At the MACE-MPA-0 (machine-learned potential) level, AuSbTe2 (space group R3m, no. 160) (remark: without LO-TO splitting) shows a highest zone-center phonon frequency of 137 cm⁻¹.
At the PET-OMat-S+D3(BJ) (machine-learned potential) level, the I_Se defect in Hf2ZrS5Se (space group P3m1, no. 156) (substituted fraction x = 1/4) shows a substitution energy of 0.1 eV.